First-principles data

Formula, Symmetry, Theory, Cell volume per atom [Å3/atom]
FrCs2I3Cl6, C2/m, PET-MAD-S 1.6 (machine-learned potential), 35.7
monoclinic SrLaYF8, #5, PET-MAD-S 1.6+D3(BJ) (machine-learned potential), 14.0